Computed values

| Crystal | Space group | System | Functional | Remark | Result |
|---|---|---|---|---|---|
| α-cristobalite SiO2(101) with 4.9 single silanols per nm² | - | reaction O-BMe2* + NH3 → O-BMe(NH2)* + CH4 (co-reactant's ligand exchange; following O-H* + BMe3 → O-BMe2* + CH4; the grafted B is bonded to one O of the surface), 1.63 nm² cell | HSE06-D3(BJ)//r²SCAN+rVV10 with a ωB97M-V cluster correction | r2SCAN+rVV10 missed its lab check on barriers | forward barrier from the adsorbed state 1.77 eV; E_TS relative to the separated reactants 0.80 eV; back-reaction barrier from the surface-bound products 2.26 eV |
| decomposition of surface-bound SiH(CH₃)₃ to surface-bound Si(CH₃)₃ and H on Ir(111) with 7.8 coadsorbed Si atoms per nm² | - | supercell area of 1.03 nm² | rev-vdW-DF2 | this method missed its lab check on clean surfaces' barriers | E_TS − E_IS, with the adsorbed reactant as initial state 0.29 eV; E_TS − E(gas-phase reactant) -0.11 eV |
| initially bare TiN(100), with N replaced by O at 2.8 per nm² | - | recoil ejection of TiO2 from the surface, collective outward surface-normal recoil of 16.18 eV on TiO₂ with its co-shared ligands, 3 Ti-N and 8 O-Ti substrate bonds, Ti 0.22 Å below the highest atom, 0.71 nm² cell, 0 K, one trajectory | r²SCAN molecular dynamics | - | normal translational energy of TiO₂ at t = 8.63 fs 14.49 eV; normal translational energy of TiO₂ at t = 17.86 fs 11.99 eV; normal translational energy of TiO₂ at t = 27.6 fs 9.05 eV; normal translational energy of TiO₂ at t = 40.03 fs 6.13 eV; normal translational energy of TiO₂ at t = 53.67 fs 4.65 eV; normal translational energy of TiO₂ at t = 69.93 fs 3.16 eV |
| BAs (space group F-43m) doped with 5.7×10²⁰ cm⁻³ Si occupying 1.56% of the B sublattice | - | periodically doped with neutral impurities, r2SCAN cell parameters from before doping, excluding SOC | LAK on r²SCAN geometries | not checked against measurements | cell volume times rms matrix element of the dopant potential between conduction states separated by 0.66 Å⁻¹ and lying 0.01 eV from the band edge 25 eV Å³ |
| amorphous ternary oxide containing indium and zinc in a mole ratio of 5 to 1 | - | In atom (bonded to 5 O and 1 H; to 5 O without the defect; 1.80 Å from the defect) at an O vacancy holding one H (charge +1; as H on metal; the missing O was bonded to 3 In and 1 Zn; nearest metals In at 1.8 Å, In at 2.0 Å, Zn at 2.2 Å, In at 2.4 Å and In at 3.4 Å) | LAK on r²SCAN geometries | such values missed their lab check, which had only other elements; a learned potential made the glass; includes a lasting rearrangement of the glass | ¹¹⁵In quadrupolar coupling constant C_Q -163 MHz |
| sinoite (N₂OSi₂) | - | Mn atom occupying a Si lattice site (MnSi), charge +1, spin 1, about C1 symmetry, nucleus: Mn with 1 O at 1.68 Å and 3 N at 1.75 to 1.76 Å, part of the defect and with the most spin | HSE06 | transition-metal guests' couplings missed their lab check; the orbital term is left out, and may be large | ⁵⁵Mn isotropic hyperfine coupling constant -86.6 MHz; ⁵⁵Mn anisotropic hyperfine coupling b (A∥ = a + 2b) -27.3 MHz |
| NbC | Fm-3m | Sn on C's site | r2SCAN | not checked against measurements | solution energy of Sn relative to bulk Sn and diamond 7.35 eV |
| amorphous ternary oxide containing indium and zinc in a mole ratio of 1 to 5 | - | O atom (bonded to 4 Zn at 1.93 to 1.99 Å), pristine, quenched model 5 | r2SCAN | such values missed their lab check; a learned potential made the glass | nuclear quadrupole coupling constant C_Q of ¹⁷O -2.28 MHz; electric field gradient asymmetry parameter 0.23 |
| amorphous ternary oxide containing indium and zinc in a mole ratio of 1 to 2 | - | H atom (neighbours In at 1.90 Å (which has 5 O), In at 1.94 Å (5 O); nearest O at 2.50 and 2.58 Å) at an O vacancy holding one H (charge +1; as H on metal; the missing O was bonded to 2 In and 2 Zn; nearest metals Zn at 1.9 Å, In at 2.0 Å, Zn at 2.3 Å, In at 2.4 Å and Zn at 3.3 Å) | r2SCAN | such values missed their lab check, which had only other elements; a learned potential made the glass | ²H quadrupole coupling constant C_Q 0.064 MHz; electric field gradient asymmetry parameter 0.09 |
| beta-Ga₂O₃ | - | Al interstitial defect (Alᵢ), in the q = +3 charge state | PBEsol | - | on-site spring constant k_min of aluminum in the most compliant direction 17.8 eV/Å²; on-site force constant of Al along the intermediate principal axis 20.6 eV/Å²; on-site IFC of Al (stiffest axis) 23.3 eV/Å² |
| amorphous In-Ga-Zn-O (In:Ga:Zn = 2:3:1) | - | O atom (bonded to 1 Ga and 2 Zn; 3.84 Å from the defect) at an O vacancy (charge 0; the missing O was bonded to 2 Ga and 1 Zn; nearest metals Ga at 1.6 Å, Ga at 1.7 Å, Zn at 2.7 Å, Ga at 3.4 Å and Zn at 3.5 Å) | r2SCAN | such values missed their lab check; a learned potential made the glass | nuclear quadrupole coupling constant C_Q of ¹⁷O 4.48 MHz; electric field gradient asymmetry parameter 0.49 |
| monoclinic O₂Zr | - | C interstitial defect (Cᵢ), N↑ − N↓ equivalent to 1 μB at q = -1 and 0 μB at q = -2, higher-lying local minimum at q = -2 | DD-r²SCAN | one charge is never the lowest (negative U); such values missed their lab check | energy released on relaxing charge state -1 from the equilibrium geometry of charge state -2 to its own 1.21 eV; Huang–Rhys factor on the q = -1 potential energy surface, starting from the q = -2 structure 27; effective vibrational quantum ħΩ at charge -1 along the generalized coordinate Q between charge states -1 and -2 40 meV; energy released on relaxing charge state -2 from the equilibrium geometry of charge state -1 to its own 1.22 eV; Huang–Rhys factor on the q = -2 potential energy surface, starting from the q = -1 structure 25; effective vibrational quantum ħΩ at charge -2 along the generalized coordinate Q between charge states -1 and -2 43 meV |
| Al₃Cu₂ | P3̄m1 | isolated [21̄1̄0] nanowire with a diameter of 0.56 nm, made, 7-atom Al₄Cu₃ repeat unit, axial transport at 300 K | PBEsol on rescaled r²SCAN geometries | not checked against measurements | ballistic conductance 2.65 G₀; ballistic conductance per unit area 0.828 ×10¹⁵ S/m²; conductance per unit cross section relative to bulk in the ballistic limit 1.43; (σ/τ)/(σ/τ)_bulk at equal constant τ 1.35 |
| Ru | P6₃/mmc | ordered alloy formed by replacing 1 out of every 16 Ru atoms with In, charge-neutral Ru₁₅In cell with P6̄m2 symmetry, under [0001] uniaxial tensile stress, remaining stresses zero | r2SCAN | run without spin, though a magnetic state lies lower at the highest stress | lateral strain in the [21̄1̄0] direction at 15% elongation -2.8 %; lateral strain in the [21̄1̄0] direction at 17.5% elongation -3.2 % |
| bare W(110) | - | one impact of a neutral 50 eV Ar atom, incident along the normal, aimed at a point 0.1 Å from the middle of the widest gap between the top atoms, on a line that passes 1.57 Å from W at the top and 1.73 Å from W at the top, slab at 0 K | r²SCAN molecular dynamics | one trajectory, not a mean | E_kin(reflected Ar) 9.25 eV; fraction of incident energy retained by the reflected Ar 18.5 %; angle between the outgoing direction of the reflected Ar and the surface normal 28 degrees; change in flight direction of the Ar projectile on reflection 152 degrees |
| AlSb | F-43m | Er on Al's site, with the pure elements as reservoirs | r²SCAN+rVV10 with HSE06 band edges | the guest's 4f shell is frozen; not checked against measurements | formation energy (E_F = E_g/2) -0.16 eV; favored charge state for the Fermi level at the gap center 0.00 e |
| the reaction SiHCl3* → SiHCl2* + Cl* on Ni/Si-terminated NiSi(111) precovered with 1.9 dmap per nm² | - | 1.54 nm² cell, dmap: 1-dimethylamino-2-propoxide | RPBE//rev-vdW-DF2 | the layer has a lower arrangement that the search missed; the saddle is mainly another motion than the bond's breaking; the reactant is unbound in this method, so this means little | E_TS − E_IS, with the adsorbed reactant as initial state 1.09 eV |
| clean Ge(100)-p(2×2) surface with asymmetric dimers | - | surface Ge atom (bonded to 3 Ge, and to N of the adsorbate; 0.4 Å below the adsorbate-free surface's top heavy atom) beside the adsorbed product of the step SiH(NMe2)3 → SiH(NMe2)2* + NMe2*, surface coverage 0.78 nm⁻² | r²SCAN ΔSCF on r²SCAN+rVV10 geometries | its lab check passed, but had no case like this; a 3p hole stands in for the 3d one; the product may have lower forms | BE(Ge 3d5/2) relative to E_vac of the surface prior to adsorption (single-line experimental calibration) 33.78 eV; Ge 3d5/2 BE shift from the substrate signal -0.02 eV; Ge 3d5/2 XPS shift due to initial-state effects, measured from the substrate's own peak -0.21 eV; core-hole screening contribution to the Ge 3d5/2 BE shift relative to the substrate signal 0.19 eV |
| gas-phase insertion WH2Cp2 + GeH2 → WH(GeH3)Cp2 | - | - | ωB97X-D3(BJ) | - | first reactant's reacting W–H bond length 1.70 angstrom; Mayer bond order of the first reactant's reacting tungsten–hydrogen bond 0.90; W partial charge in the first reactant (Hirshfeld scheme) 0.17 e |
| first TS in the Si-Ge bond-breaking reaction of OH⁻(aq) with the SiGe model cluster Si(GeH₃)(OH)₂-GeH₃ | - | 1 further explicit water, etchant at 1 mol/L, associative path; at this point: Si-O forms and 2 H transfers | ωB97M-V/SMD//B3LYP-D4 | - | WBI of the Si–Ge bond to the leaving group 0.90; IAO net charge q(Si) of the central atom 1.17 e; partial charge on the leaving germanium from intrinsic atomic orbital analysis 0.14 e; bond order (Wiberg) of the nascent Si–O bond 0.14 |
| interstitial F near the interface of HfO2/SiO2 on Si(001) (model 2) | - | 0.2 Å into the amorphous SiO2 from interface 3, the second interface of SiO2 with HfO2, bonded to 1 Hf at charge -1 | r2SCAN | one site in one model; shallow levels aren't counted | equilibrium charge state for any Fermi level position in the Si gap -1 e |
| non-crystalline Al₂O₃ layer over a non-crystalline InGaZn₄O₇ underlayer | - | O vacancy with added F (charge +1; 2.1 Å into the amorphous Al2O3 from the interface; nearest its centre are F at 0.0 Å, Al at 1.8 Å and Al at 2.3 Å) in a stack | PBEsol on HSE06 geometries | atoms' shifts narrowly missed their lab check; one small model of the interface | initial-state Al 2p binding energy shift due to the defect, for a single atom 1.8 Å from the defect centre 0.55 eV; initial-state Al 2p binding energy shift due to the defect, for a single atom 2.3 Å from the defect centre 0.48 eV; initial-state Al 2p binding energy shift due to the defect, for a single atom 2.4 Å from the defect centre 0.24 eV; initial-state O 1s binding energy shift due to the defect, for a single atom 2.5 Å from the defect centre 0.33 eV; initial-state Al 2p binding energy shift due to the defect, for a single atom 2.5 Å from the defect centre 0.39 eV; mean initial-state O 1s core-electron binding energy shift (ΔCEBE) induced by the defect on 2 atoms lying 2.6 Å from its centre, the lower in value of 2 classes at that radius 0.17 eV |
| ZnS in the flat-layer P6_3/mmc-type hexagonal structure (planarity imposed), 33.3% of cation sites occupied by Cd | - | zero stress, one Zn₃₂Cd₁₆S₄₈ special quasirandom structure (SQS) | LDA | not checked against measurements | a-axis lattice parameter 4.040 angstrom; cell parameter c 5.634 angstrom |
| amorphous GeSe2 | - | reaction Se-Se + HCl → Se-Cl + H-Se of one molecule with one Se-Se bond, at one 2.4 Å bond picked for a low transition state, with the attacked Se bonded to 1 Ge and 1 Se, and the leaving Se to 1 Ge and 1 Se at an angle of 94° to the bond | r²SCAN+rVV10 | a learned potential made the glass | ΔE_ZPE (free gas + empty glass → pre-reactive complex) 0.04 eV; ZPVE contribution to the reaction energy ΔE_r (w.r.t. the gas-phase reactant and guest-free glass) 0.05 eV |
| monoclinic (P21/c) Hf0.5Zr0.5O2 with Al on 3.12% of the cation sites and H on 1.56% of the anion sites | - | stress-free, one quasi-random Zr16Hf15AlO63H cell | PBEsol | not checked against measurements | relative energy with respect to the ferroelectric Pca2_1 phase -51.0 meV per formula unit |
| oxygen-vacancy–nitrogen complex near the interface of an amorphous Al₂O₃ film on amorphous InGa₃Zn₂O₈ | - | at a depth of 0.8 Å in amorphous InGa₃Zn₂O₈ from interface 2 | r2SCAN | one site in one model; a lower structure may be missing; the passivant doesn't stay bonded at the defect; includes a wider rearrangement of the stack; an unsure charge correction; not checked against measurements | binding energy of N relative to a free N atom (positive if bound), Fermi level at the VBM of amorphous InGa₃Zn₂O₈ 4.87 eV; detachment energy of nitrogen as a free atom when the Fermi level lies at midgap of amorphous InGa₃Zn₂O₈ 2.31 eV |
| an extra Hf atom in amorphous Ru80P20 | - | relaxed from the largest voids, mean over sites | RPBE on r²SCAN geometries | the same calculation in r2SCAN missed its lab check; a learned potential made the glass; other atoms move most in some hops; single hops understate the barrier to diffusion | energy barrier of the most facile single hop 1.84 eV |
| amorphous ternary oxide containing indium and gallium in a mole ratio of 2 to 1 | - | Ga atom (bonded to 4 O; to 5 O without the defect; 2.29 Å from the defect) at an O vacancy (charge 0; the missing O was bonded to 3 In and 1 Ga; nearest metals In at 2.0 Å, In at 2.1 Å, In at 2.1 Å, Ga at 2.3 Å and Ga at 4.0 Å) | r2SCAN | such values missed their lab check; a learned potential made the glass; it may ionize in a larger cell | C_Q(⁷¹Ga) 19.3 MHz; electric field gradient asymmetry parameter 0.32 |
| interstitial hydrogen close to the interface of amorphous Al₂O₃ with the (001) face of In₂O₃ in the bixbyite structure | - | 0.6 Å from interface 2 in a-Al₂O₃, bonded to 1 O for q = +1 and to 2 Al for q = -1 | HSE06 | one site in one model; one charge is only metastable; this method missed its lab check | ε(+1/0) − E_VBM of bixbyite In₂O₃ 5.87 eV; transition level below conduction band of bixbyite In2O3 (+1/0) -3.27 eV; trap energy E_T − E_V for the +1/0 transition, with respect to the a-Al₂O₃ valence band 5.43 eV; CTL (+1/0) depth below the a-Al₂O₃ CBM 0.01 eV |
| Al(N(CH₃)₂)2F adsorbed on the Al-terminated Ni₂Al₃(101̄1) surface | - | - | optB88-vdW//rev-vdW-DF2 | the same calculation in rev-vdW-DF2 missed its lab check on binding energies | Gibbs adsorption energy within the harmonic approximation at 200 °C and 10 Pa -1.85 eV; Gibbs adsorption energy within the harmonic approximation at 300 °C and 10 Pa -1.53 eV; Gibbs adsorption energy within the harmonic approximation at 400 °C and 10 Pa -1.21 eV |
| solution-phase oxidation of the Ge-Ge linkage of GeH(SiH₃)₂-GeH₃ (a molecular cluster representing SiGe) by CH3C(O)OOH in water | - | etchant conc. 1 M, single-step oxidation, 3 added explicit H₂O | ωB97M-V/SMD//B3LYP-D4 | this method missed its lab check; probably too high, as this functional overestimates saddles with a long O-O bond | relative Gibbs energy of the TS referenced to separated reactants (2 Ge-O bonds formed, Ge-Ge bond broken, O-O bond broken, H transferred, 25 °C) 151.3 kJ/mol |
| one H sitting in an O vacancy of amorphous In-Y oxide having In:Y = 5:1 | - | charge state 0, H–In bonds 1.87 and 1.97 Å, H–Y bond 2.65 Å, shortest H–O distance 2.44 Å | r2SCAN | a learned potential made the glass | Bader charge of the hydrogen atom -0.46 e |